First-principles data

intermetallic FeCu2 (I4/mmm); r²SCAN; mean Bader basin volume (Fe): 11.4 Å³; mean Bader basin volume (Cu): 11.8 Å³
Sc2Pt2Zn (Immm); r²SCAN; unscreened plasma energy of free electrons: 4.31 eV; least unscreened plasma energy over polarisations: 2.63 eV; lowest plasmon: 12.86 eV; sunlight absorbed by an opaque piece: 45 %; daylight through a 10 nm film: 34 %; width of hyperbolic range: 0.00 eV
cesium indium selenide Cs3InSe3 (C2/m); r²SCAN+rVV10; nearest neighbours (In–Se): 2.55 Å; nearest neighbours (Cs–Se): 3.47 Å
C15H14O2S (P-1); r²SCAN+rVV10; electron density of states mass: 7.7 m_e; effective density of conduction states at 300 K: 5.4e+20 per cm³; distance to the next conduction band: 0.20 eV; hole mass: 7.5 m_e; hole density of states mass: 8.9 m_e; effective density of valence states at 300 K: 6.6e+20 per cm³
intermetallic Pd4Cu3Bi (P4/mmm); r²SCAN; bulk modulus: 150 GPa
Ba2Mg3In5 (P-4m2); r²SCAN; theoretical band gap: 0.00 eV
copper cobalt chloride Cu2CoCl4 (I-42m); r²SCAN+U; field gradient Vzz (Cu): -0.054 ×10²¹ V/m²; field gradient's asymmetry (Cu): 0.43; quadrupole coupling size (Cu): 0.286 MHz; highest NQR line (Cu): 0.147 MHz; field gradient Vzz (Co): 0.18 ×10²¹ V/m²; field gradient's asymmetry (Co): 0.07
Bi2Cu2ZrO4S2 (I4/mmm); r²SCAN; hole mass (in the ab plane): 0.87 m_e; hole mass (along c): 1.7 m_e
protactinium platinum beryllium silicide Pa2Pt4BeSi3 (P-4m2); r²SCAN; resistivity times mean free path along worst axis: 54.3 ×10⁻¹⁶ Ω m²
Sr2ZrGeO6 (Fm-3m); r²SCAN; field gradient Vzz (Sr): 0.00 ×10²¹ V/m²; field gradient Vzz (Zr): 0.00 ×10²¹ V/m²; field gradient Vzz (Ge): 0.00 ×10²¹ V/m²; field gradient Vzz (O): 5.26 ×10²¹ V/m²; field gradient's asymmetry (O): 0.00; quadrupole coupling size (O): 3.26 MHz
C9H10N4O2S (P-1); r²SCAN + SOC; valence spin splitting: 0.00 meV; valence spin splitting coefficient α: 0.00 eV Å; conduction spin splitting: 0.00 meV; conduction spin splitting coefficient α: 0.00 eV Å
gadolinium tungsten oxide Gd2W2O9 (Cmcm); r²SCAN shifted to the HSE06 gap; refractive index at long wavelengths: 2.26; electronic permittivity: 5.09; refractive index at 589 nm: 2.34; birefringence at long wavelengths: 0.080; birefringence at 589 nm: 0.097; Abbe number: 21
rubidium copper plutonium oxide Rb2CuPu3O12 (P-1); HSE; theoretical least direct gap: 2.48 eV
intermetallic YZr2Al2 (P4/mbm); r²SCAN; bulk modulus: 91 GPa
barium iron titanium oxide Ba4FeTi2O10 (Cmce); r²SCAN+U; formation energy: -3.01 eV/atom
francium lanthanum manganese selenide FrLaMnSe3 (Cmcm); r²SCAN+rVV10; mean Bader basin volume (Fr): 43.8 Å³; mean Bader basin volume (La): 21.9 Å³; mean Bader basin volume (Mn): 15.0 Å³; mean Bader basin volume (Se): 40.2 Å³
intermetallic Sc3ZrBi4 (Cmmm); r²SCAN+rVV10; mean Bader basin volume (Sc): 12.7 Å³; mean Bader basin volume (Zr): 17.1 Å³; mean Bader basin volume (Bi): 39.4 Å³
calcium lanthanum rhodium arsenide CaLaRh5As2 (P4/mmm); r²SCAN; nearest neighbours (Rh–As): 2.36 Å; nearest neighbours (La–Rh): 2.97 Å; nearest neighbours (Ca–Rh): 3.20 Å
palladium gold selenide Pd8Au2Se (Imm2); r²SCAN; theoretical band gap with spin-orbit coupling: 0.00 eV
Na2ThPuTe4 (P2/m); r²SCAN+rVV10; volume: 32.6 Å³/atom
NiAl2TeO6 (C2/c); r²SCAN+U; mean Bader basin volume (Ni): 9.1 Å³; mean Bader basin volume (Al): 3.6 Å³; mean Bader basin volume (Te): 14.3 Å³; mean Bader basin volume (O): 13.9 Å³
intermetallic MgCoAl3 (Pnma); r²SCAN; resistivity times mean free path along worst axis: 17.9 ×10⁻¹⁶ Ω m²
C14H18N4 (Pc); r²SCAN+rVV10 shifted to the HSE06 gap; refractive index at long wavelengths: 1.81; electronic permittivity: 3.28; refractive index at 589 nm: 1.88; birefringence at long wavelengths: 0.308; birefringence at 589 nm: 0.380; Abbe number: 14
intermetallic Sr3Pt3Ga2 (Pnma); r²SCAN; electrons per atom (filled shells, Pt 5d): 9.3; band centre from the Fermi level (filled shells, Pt 5d): -3.04 eV; electrons per atom (filled shells, Ga 4s): 1.4; band centre from the Fermi level (filled shells, Ga 4s): -6.51 eV; electrons per atom (filled shells, Ga 4p): 2.5; band centre from the Fermi level (filled shells, Ga 4p): -2.86 eV